[r2SCAN+rVV10] Tl(0001) on a B-terminated VB₂(0001) (aluminium diboride type) substrate: ideal work of separation (W_sep) = 1.74 J/m², work of adhesion Wad (at most 2γ_metal) = 0.94 J/m², wetting angle θ = 0 degrees, interfacial spacing d = 2.57 angstrom
[r2SCAN+rVV10] NiAl(110) on a Ta₂B(101) (CuAl2 type) substrate: ideal work of separation (W_sep) = 3.99 J/m², work of adhesion Wad (at most 2γ_metal) = 3.99 J/m², wetting angle θ = 6 degrees, interfacial spacing d = 1.81 angstrom
[r2SCAN+rVV10] Fm-3m ZrB12(111) on R-3m Al4C3(0001) (remark: this method failed a lab check: work of separation): separation work = 1.22 J/m²
[r2SCAN+rVV10] TiTe₂(0001)/Te(10-10) interface (remark: this method failed a lab check: work of separation): separation work = 0.25 J/m²
[r2SCAN+rVV10] Zn₃P₂(101)/GaGeTe(0001) interface: separation work = 0.39 J/m², minimum interfacial distance = 2.80 angstrom, interface dipole potential step ΔV = 0.71 eV
[r2SCAN+rVV10] Pb(001) on a BaWO₄(101) (scheelite type) substrate (remark: this method failed a lab check: a work of adhesion's change between two substrates): ideal work of separation (W_sep) = 0.30 J/m², work of adhesion Wad (at most 2γ_metal) = 0.30 J/m², wetting angle θ = 111 degrees
[r2SCAN+rVV10] NiAl(110) on an O-terminated PtCoO₂(0001) (delafossite type) substrate (remark: this method failed its lab check): ideal work of separation (W_sep) = 3.31 J/m², work of adhesion Wad (at most 2γ_metal) = 3.31 J/m², wetting angle θ = 49 degrees
[r2SCAN+rVV10] PbSe(110)/GeSe(001) interface: separation work = 0.34 J/m², minimum interfacial distance = 2.54 angstrom, interface dipole potential step ΔV = -0.33 eV
[r2SCAN+rVV10] Ca(001) on an Al-terminated Ti₂AlC(0001) (211 MAX type) substrate: ideal work of separation (W_sep) = 1.35 J/m², work of adhesion Wad (at most 2γ_metal) = 1.10 J/m², wetting angle θ = 0 degrees, interfacial spacing d = 2.68 angstrom
[r2SCAN+rVV10] SiGe(110)/LiO(11-20) interface: separation work = 3.17 J/m², minimum interfacial distance = 1.66 angstrom, interface dipole potential step ΔV = 2.47 eV
[r2SCAN+rVV10] Fm-3m ThGe(100) on Pnnm FeP2(001) (remark: this method failed a lab check: work of separation): separation work = 2.54 J/m²
[r2SCAN+rVV10] ScPt(110)/ZrSiO₄(110) interface (remark: this method failed a lab check: work of separation): separation work = 1.31 J/m²
[r2SCAN+rVV10] CsCuO(010)/Zr₂N₂S(0001) interface: separation work = 0.33 J/m², minimum interfacial distance = 3.25 angstrom, interface dipole potential step ΔV = -2.30 eV
[r2SCAN+rVV10] hexagonal La(0001)/CaB₂O₄(001) interface (remark: this method failed a lab check: work of separation): separation work = 0.60 J/m²
[r2SCAN+rVV10] ZnAl₂Se₄(001)/Ca₂Sn(001) interface: separation work = 1.11 J/m², minimum interfacial distance = 2.51 angstrom, interface dipole potential step ΔV = 1.88 eV
[r2SCAN+rVV10] RuAl(110) on a Mo-terminated MoC(0001) (tungsten carbide type) substrate: ideal work of separation (W_sep) = 4.79 J/m², work of adhesion Wad (at most 2γ_metal) = 4.79 J/m², wetting angle θ = 40 degrees, interfacial spacing d = 2.31 angstrom